First-principles data

With HSE06 hybrid DFT, we obtain for a (100)-oriented tetragonal Sc5SiSe4 surface (I4/m, tetragonal) (12.8 Å thin film) a theoretical band gap Eg of 0.0 eV. With r²SCAN+rVV10, we obtain for a (0001)-oriented rhombohedral Mn2MgF6 surface (R-3, rhombohedral) (5.1 Å thin film) a theoretical band gap Eg of 3.6 eV. With r2SCAN meta-GGA, we obtain for rhenium replacing zinc in hexagonal zinc(II) selenide (on 1 of 24 sublattice sites) an energy of substitution of 5.3 eV. Calculations on niobium replacing molybdenum in orthorhombic Ru5Mo (Amm2, orthorhombic) (on 1 of 6 sublattice sites) with DFT (PBEsol) yield a mean density of states in a window of roughly ±0.4 eV centred on EF of 0.870 states/eV per atom. Calculations on a neutral zinc antisite on the magnesium site in tetragonal In8ZnMg2 (P4/mmm, tetragonal) (33-site supercell) with DFT (PBEsol) yield a mean density of states in a window of roughly ±0.4 eV centred on EF of 0.437 states/eV per atom. With rVV10, we obtain for gallium replacing hafnium in monoclinic hafnium trisulfide (P21/m, monoclinic) (on 1 of 8 sublattice sites) a net spin magnetization integrated over the cell of 1 μ_B and a largest local magnetic moment (spin contribution) of 0.136 μ_B. With r2SCAN meta-GGA, we obtain for a neutral palladium vacancy defect (site 1 of 3) in tetragonal Ga3AuPd4Sr2 (P-4m2, tetragonal) (30-site supercell) an average outward relaxation of the first-neighbor shell around the defect of -0.170 Å and a largest displacement magnitude among host-lattice atoms of 0.244 Å. With PET-MAD-S 1.6 (machine-learned potential), we obtain for tetragonal MoTi4N4 (I4/m, tetragonal) an atomic volume of 10 Å^3/atom. Calculations on an ultrathin sheet of monoclinic BiSbSeTe2 (Cm, monoclinic) (2 monolayers) with r²SCAN+D3(BJ) yield a mean nearest-neighbour distance of 2.994 Å, a vertical height h between the lowest and highest atoms of 17.44 Å and a mean interlayer d-spacing of 10.23 Å. With DFT (PBEsol), we obtain for yttrium replacing barium in tetragonal MgSrBa2O (P4/mmm, tetragonal) (on 1 of 12 sublattice sites) a mean density of states in a window of roughly ±0.4 eV centred on EF of 0.783 states/eV per atom. Calculations on tetragonal Rh2Mg2Sr (I4/mmm, tetragonal) with HSE06 hybrid DFT yield a mean density of states in a window of roughly ±0.4 eV centred on EF of 0.305 states/eV per atom, a GH of 28.45 GPa, a Young's modulus E in the Hill approximation of 75.03 GPa, a second-order elastic constant C11 of 106.7 GPa, a second-order elastic constant C12 of 31.86 GPa and a second-order elastic constant C13 of 60.23 GPa. With GW (G0W0 from r²SCAN), we obtain for sulfur replacing oxygen in cubic aluminum orthovanadate (F-43m, cubic) (on 1 of 16 sublattice sites) a theoretical widest band gap in the vicinity of the Fermi level of 5.546 eV and a theoretical highest occupied to lowest unoccupied eigenvalue gap of 5.546 eV.